First-principles data

amorphous InGaZnO4 of low density (4.75 g/cm³), O atom (bonded to 3 In; 3.77 Å from the defect) at interstitial H (charge -1; as a hydroxyl; nearest metals Zn at 2.6 Å, In at 2.8 Å, In at 2.8 Å, Zn at 2.9 Å and Zn at 3.1 Å)
functional: r2SCAN
remark: such values missed their lab check; a learned potential made the glass; it may ionize in a larger cell; metals trap two of the electrons, and in HSE06 such forms are almost never as stable as charge +1
quadrupole coupling C_Q of ¹⁷O: 6.08 MHz
field-gradient asymmetry η: 0.64

amorphous In-Ga-Zn oxide (In:Ga:Zn = 1:4:1), O atom (bonded to 3 Ga; 2.61 Å from the defect) at interstitial H (charge -1; as H on metal; nearest metals Ga at 1.6 Å, Ga at 2.5 Å, In at 2.7 Å, Ga at 2.9 Å and Ga at 3.4 Å)
functional: r2SCAN
remark: such values missed their lab check; a learned potential made the glass; usually not the lowest form at this charge
quadrupole coupling C_Q of ¹⁷O: -3.86 MHz
field-gradient asymmetry η: 0.83

amorphous 4:2:3 indium-gallium-zinc oxide, O atom (bonded to 1 In, 1 Ga and 1 Zn; 3.67 Å from the defect) at interstitial H (charge -1; as H on metal; nearest metals In at 1.8 Å, Zn at 1.8 Å, Ga at 2.8 Å, In at 2.9 Å and Zn at 3.0 Å)
functional: HSE06 on r2SCAN geometries
remark: such values missed their lab check; a learned potential made the glass; usually not the lowest form at this charge
quadrupole coupling C_Q of ¹⁷O: 4.40 MHz

amorphous Ga-Zn-O with Ga:Zn = 1:5, O atom (bonded to 2 Ga and 1 Zn at 1.78 to 2.00 Å), pristine, quenched model 1
functional: HSE06 on r2SCAN geometries
remark: such values missed their lab check; a learned potential made the glass
quadrupole coupling C_Q of ¹⁷O: 5.33 MHz